Calculated properties

| Crystal | Symmetry | System | Functional | Remark | Surface formation energy [J/m²] |
|---|---|---|---|---|---|
| Nb4GaGe | P4/mcc | (101) surface, 8.0 Å film | PET-OMAD-S (machine-learned potential) | - | 2.21 |
| rhombohedral TaW6 intermetallic | R-3, no. 148 | (10-10) surface plane, t_film = 6.8 Å | DFT (r2SCAN) | - | 3.72 |
| rhombohedral tin antimonide (SnSb3) | R-3m, no. 166 | (10-11) surface plane, t_film = 12.3 Å | r2SCAN+SOC | doubtful: it includes the strain energy of another functional's geometry | 0.33 |
| TaNb2As | I-4 | (100) surface, 10.3 Å film | DFT (r2SCAN) | - | 2.23 |